Within RPBE, Ru (P63/mmc, no. 194) (under equibiaxial tensile strain in the (10-10) plane, relaxed along the normal) (remark: not checked against measurements; in r2SCAN an instability sets in before the peak) is found to have a theoretical strength σth under biaxial loading (first maximum of true stress vs. strain) of 39.5 GPa and a biaxial engineering strain at peak stress of 13.2 %.
TaN (P-6m2, no. 187) (WC-type, equibiaxial tensile strain in the (0001) plane, relaxed along the plane normal) was studied in RPBE (remark: not checked against measurements; in r2SCAN an instability sets in before the peak), where its theoretical strength σth under biaxial loading (first maximum of true stress vs. strain) equals 60.7 GPa and its biaxial engineering strain at peak stress equals 20 %.
Within r²SCAN, Ir (Fm-3m) (in biaxial tension in (111), equal strains in the plane, free along its normal) (remark: not checked against measurements; in r2SCAN an instability sets in before the peak) is found to have a theoretical strength σth under biaxial loading (first maximum of true stress vs. strain) of 45.2 GPa, a biaxial engineering strain at peak stress of 13 % and a ratio of theoretical strength to biaxial modulus (σth/M) of 0.054.
Within r²SCAN, SiO2 (P3121) (α-quartz structure, in biaxial tension in (0001), equal strains in the plane, free along its normal) (remark: not checked against measurements; in r2SCAN an instability sets in before the peak; the crystal gives way abruptly) is found to have a theoretical strength σth under biaxial loading (first maximum of true stress vs. strain) of 55.9 GPa and a biaxial engineering strain at peak stress of 39 %.